DFT results

formula & symmetry & system & functional & remark & magnetic moment [Bohr magnetons per atom] & experiment \\
\hline
Ni8N & Fm-3m & opposite spins on successive (001) layers & DFT (PBEsol) & - & 0.25 & - \\
CoRbSe2 & C2/c & - & HSE06 hybrid DFT & - & 0.08 & - \\
NiTeMoO6 & P2_12_12 & - & TASK & not the ground state & 0.22 & - \\
NbTaV2O8 & Cmm2 & magnetic ordering: ferromagnetic & r2SCAN meta-GGA & - & 0.33 & - \\
RbPrSe2 & R-3m & +0.8% biaxial strain in the (10-10) plane & PBEsol+SOC & - & 0.49 & - \\
Ir4Fe11Mn & Pm-3m & -1.6% isotropic strain within the (001) plane & DFT (PBEsol) & - & 2.06 & - \\
FeRbO6I & P312 & under an applied pressure of 20 GPa & HLE17 & - & 0.22 & - \\
CrAs2S4 & P-1 & - & DFT (PBEsol) & - & 0.00 & - \\
V2Sn3Te10 & C2/m & - & HSE06+D3(BJ) & - & 0.23 & - \\
Ga5NiU & P4/mmm & - & HSE06 hybrid DFT & not the ground state & 0.29 & - \\
CoGaF6 & R-3 & - & r2SCAN meta-GGA & - & 0.50 & - \\
Pd2MnSb & Fm-3m & lattice fixed to that of MnNi2Sb & DFT-LDA & - & 0.92 & unstrained Pd2MnSb (phase not stated): saturation moment per atom 1.1 μB \\
SnVW2S8 & Imm2 & - & HSE12s & - & 0.12 & - \\
Ti2Co3Al & P4/mmm & -2.25% biaxial strain in the (001) plane & DFT-LDA & doubtful & 0.00 & - \\
C18H19Cl2FeN6O3S2 & Cc & - & rVV10 & doubtful: the run may have ended in a false, metastable or unconverged electronic or spin state & 0.10 & - \\
CoTiGe & P-62m & under an applied pressure of 2.5 GPa & MS1 & - & 0.33 & - \\
Pt2VHfSe8 & P2/m & opposite spins on successive (100) layers & HSE06+D3(BJ) & - & 0.00 & - \\
Hf2Zr2CrN5 & Immm & spins alternating (001) planes & HISS & - & 0.00 & - \\
PuTl3 & Pm-3m & +4.5% biaxial strain in the (111) plane, other dimensions held & DFT-LDA & - & 0.00 & - \\
CoTi2 & I4/mmm & +2.4% strain applied along the [110] axis & HSE06 hybrid DFT & - & 0.15 & - \\
Ti2CoAu & P4/mmm & - & v2-sregTM & - & 0.33 & - \\
Rh2USi2 & I4/mmm & +3.6% isotropic strain within the (110) plane & optB86b-vdW & - & 0.00 & - \\
NpTe & Fm-3m & - & r2SCAN meta-GGA & - & 2.29 & - \\
Co2Ag2Ir3 & Cm & -0.8% biaxial strain in the (001) plane & DFT (PBEsol) & - & 0.56 & - \\